{"compound": "Al8SbAs7", "space_group": "F-43m", "system": "phosphorus interstitial (P_i), alloy with ordered site occupancies", "method": "HSE06 hybrid DFT", "remark": "a lower state may be missing; a charge may not be stable; this method missed its lab check", "transition level ε(+/0) measured from the VBM [eV]": 0.81, "transition level ε(+/0) measured down from the CBM [eV]": 0.85, "transition level ε(0/−) measured from the VBM [eV]": 0.88, "transition level ε(0/−) measured down from the CBM [eV]": 0.79}
{"compound": "TaN(100) (cubic, clean, distorted)", "system": "surface Ta atom (bonded to 5 N, and to C of the adsorbate; 0.5 Å below the adsorbate-free surface's top heavy atom; one of 2 alike) beside intact adsorbed C2H4, coverage 0.65 × 10¹⁴ cm⁻²", "method": "PBEsol ΔSCF on r2SCAN+rVV10 geometries", "remark": "its lab check passed, but had no case like this; the thin slab distorts; the surface is metastable, as it has a lower form; the slab is probably too thin, so it may be 0.4 eV off", "ΔBE(Ta 4f7/2) vs. the substrate peak [eV]": -0.45}
{"compound": "BH3 adsorbed on the Rh(211) surface with 1.7 preadsorbed acetylacetonate ligands per nm²", "system": "1.78 nm² cell, acac: acetylacetonate", "method": "rev-vdW-DF2", "Bader charge on the adsorbate (net) [e]": -0.12, "ΔΦ_ads [eV]": 0.00, "highest harmonic vibrational frequency of the adsorbate [cm^-1]": 1860}
{"compound": "polar Pca2_1 Hf0.5Zr0.5O2(001) slab between the Ti faces of two TiN(111) electrodes shorted together", "system": "8 cation planes thick, ordered alloy, rock-salt TiN strained to fit the film, abrupt single-domain model, polarization counted from cubic fluorite, with 1/2 H added for each outermost cation at its top interface", "method": "TASK on r2SCAN+rVV10 geometries", "remark": "not checked against measurements; such voltages were far off in lab checks, mostly with the wrong sign", "built-in bias Vbi (TE minus BE electron barrier, D = 0) [V]": 0.59}
{"compound": "Co(0001) (clean surface)", "system": "surface Co atom (bonded to 9 Co, and to S of the adsorbate; 0.1 Å above the adsorbate-free surface's top heavy atom) beside intact adsorbed thiophene, coverage 1.19 × 10¹⁴ cm⁻²", "method": "r2SCAN on r2SCAN+rVV10 geometries", "remark": "at best metastable, as a reacted form is lower", "ground-state Bader charge of Co [e]": 0.05, "Bader charge of Co with the core hole (hole charge included) [e]": -0.04, "ground-state local spin moment of Co [μ_B]": 1.60, "m_spin at the Co site (core hole present) [μ_B]": 0.40}
{"compound": "near-interface Si dangling bond with two O and one Si back-bonds at SiO2 on Si(111)", "system": "1.4 Å into the amorphous SiO2 from interface 1, total charge 0, reaction: Si• + HF → Si-F + H", "method": "HSE06 hybrid DFT", "remark": "one path at one site in one model; not checked against measurements", "asymptotic reaction energy (separated reactants to separated products) [eV]": -0.59}
{"compound": "Al7BN8", "space_group": "Cm", "system": "aluminum-site barium (Ba_Al), ordered alloy, Wyckoff position 4b, coordinated by 4 N at an average distance of 1.90 Å", "method": "r2SCAN meta-GGA", "Bader charge of the Ba atom in charge state +3 [e]": 1.35, "Bader charge of the Ba atom in charge state +2 [e]": 1.33, "Bader charge of the Ba atom in charge state -1 [e]": 1.31}
{"compound": "gaseous B(SH)", "system": "name: (sulfanyl)boron", "method": "binary-encounter-Bethe (BEB) theory on G0W0 levels//ωB97X-D3(BJ)", "remark": "this method missed its lab check", "total electron ionization (EI) cross-section maximum [Å²]": 6.24}
{"compound": "excess bromine atom in a-Ta2N", "system": "in one cell, at the highest saddle of the easiest endless path, with nearby atoms Ta 2.42, Ta 2.43, Ta 2.56, N 2.66, Ta 2.67, N 2.72, N 2.73, Ta 2.76, Ta 2.95 Å away, without zero-point energy", "method": "r2SCAN meta-GGA", "remark": "not checked against measurements; an unconverged hop may be higher; for H in metallic glasses such barriers are mostly above the measured ones; a learned potential made the glass", "permeation activation energy EP per atom with respect to Br2 gas [eV]": 5.02}
{"compound": "amorphous In-Ga-Zn oxide (In:Ga:Zn = 5:1:6)", "system": "O atom (bonded to 4 Zn at 1.91 to 2.01 Å), defect-free, quenched sample 6", "method": "HSE06 on r2SCAN geometries", "remark": "such values missed their lab check; a learned potential made the glass", "¹⁷O quadrupole coupling constant (C_Q) [MHz]": 1.30}
{"compound": "reaction Ru(dmpd)2* → Ru(CH3C(CH2)CHC(CH2)CH2)(dmpd)* + H* on Ru(10-15) precovered with 5.9 O per nm²", "system": "1.69 nm² cell, dmpd: 2,4-dimethylpentadienyl", "method": "rev-vdW-DF2", "remark": "the layer rearranges into a higher form than its reference, and a lower one may exist; the search may have missed a lower arrangement of the layer", "length of the breaking C-H bond in the transition state [angstrom]": 1.41, "imaginary frequency of the transition state (magnitude, rigid slab) [cm^-1]": 630, "net Bader charge of the adsorbate at the transition state [e]": -0.21, "ZPE(TS) − ZPE(reactant state) [eV]": -0.12}
{"compound": "β-Ga2O3", "system": "vacancy-lithium pair (V_O–Li_Ga), with the Ga site 6-coordinated by O (⟨d⟩ = 2.00 Å) and the O site 3-coordinated by Ga (⟨d⟩ = 1.87 Å), net spin moment 1 μ_B at q = -1, 0 μ_B at q = -2, q = -1 metastable", "method": "HSE06 hybrid DFT", "remark": "one charge is never the lowest (negative U); the host also self-traps holes; from an extrapolated curve; such barriers missed their lab check, and real ones can be far lower", "classical barrier for hole capture at charge state -2 (configuration-coordinate diagram) [eV]": 0.54}